DFT results

Within r2SCAN, ScB [Pnma] is found to have a net magnetic moment μ of 0.00 Bohr magnetons per atom. Co3Rh5 [P63/mmc, no. 194] was studied in PBEsol (remark: the magnetic order is undecided), where its net magnetic moment μ equals 0.00 Bohr magnetons per atom. Within r2SCAN, pyrite-type MgTe2 [Pa-3] is found to have a net magnetic moment μ of 0.00 Bohr magnetons per atom. Within r2SCAN, CuZn2(PO4)2 [I4cm] is found to have a net magnetic moment μ of 0.00 Bohr magnetons per atom.